Computed values

Crystal & Case & Functional & Remark & Result \\
\hline
reaction NiCp(NO)(g) + 2 Al(CH3)3(g) + H2(g) → NiAl(s) + AlCp(g) + CO(g) + 1/2 N2(g) + 5 CH4(g) & - & r2SCAN+rVV10//rev-vdW-DF2 & this method missed its lab check, putting depositions too far uphill & ΔE$_{elec}$ of reaction -4.28 eV; free energy of reaction, ΔG$_{r}$, at 200 °C and a partial pressure of 1 bar for each gas -5.86 eV; free energy of reaction, ΔG$_{r}$, at 300 °C and a partial pressure of 1 bar for each gas -6.20 eV; free energy of reaction, ΔG$_{r}$, at 400 °C and a partial pressure of 1 bar for each gas -6.53 eV \\
interstitial H near the h-BN/monolayer WSe$_{2}$ interface & 3.3 Å into the h-BN from interface 2, bonded to 1 N at charge +1, bonded to 2 B at charge -1 & HSE06+D3(BJ) & one site in one model & spin-only total magnetic moment of the supercell, charge state +1 0.00 μB; length of the shortest bond formed by the H atom, with N, charge state +1 1.036 Å; net atomic charge on the H atom from IAO population analysis, charge state +1 0.36 e \\
surface reaction CH$_{3}$CH$_{2}$I_ads → CH$_{3}$CHI_ads + H_ads on Mo(110) with 8.9 × 10¹⁴ cm⁻² of preadsorbed Cl & lateral cell area: 1.12 nm² & harmonic transition-state theory on RPBE//rev-vdW-DF2 & the layer rearranges into a higher form than its reference, and a lower one may exist & lg(k$_{rev}$/s⁻¹) at 300 °C, site-normalised, unit coverages 10.8; log10 of the reactive sticking probability at 300 °C, assuming no blocking by the layer -31.9 \\
SiH$_{3}$CH$_{3}$* → SiH$_{2}$CH$_{3}$* + H* on Co/Si-terminated CoSi(100) with 0.6 iPr-dad per nm² & 1.56 nm² cell, iPr-dad: 1,4-diisopropyl-1,4-diazabutadiene & harmonic transition-state theory on RPBE//rev-vdW-DF2 & an adsorbed state may be short-lived; it may split as it lands & log10 k$_{fwd}$ (s⁻¹) at 200 °C 10.0; log10 k$_{fwd}$ (s⁻¹) at 300 °C 10.6; log10 k$_{fwd}$ (s⁻¹) at 400 °C 11.0 \\